Computed values

PBEsol predicts that Ru2CoAg [No. 156] has a calculated band-gap energy of 0.00 eV.